Formula; System; Functional; Remark; O 1s BE (vs. E_vac of the adsorbate-free surface, one-point calibration to experiment) [eV]; ΔE_B(O 1s) relative to the substrate line [eV]; ΔBE_initial(O 1s) vs. substrate peak [eV]; O 1s final-state shift vs. the substrate line [eV]
OH-terminated m-HfO₂(1̄11) (terminal OH: 2.3 nm⁻², bridging OH: 2.3 nm⁻²); "surface O atom (bonded to Hf, and to Si of the adsorbate; accepting an H bond from O; 0.1 Å above the adsorbate-free surface's top heavy atom) beside reacted SiMe2Cl2 (split into C2H6ClSi (on Hf and O) and Cl (on Hf)), adsorbed at a surface density of 0.76 × 10¹⁴ per cm²"; r2SCAN ΔSCF on r2SCAN+rVV10 geometries; "its lab check passed, but had no case like this; other products may be lower"; 535.81; 0.60; -0.05; 0.65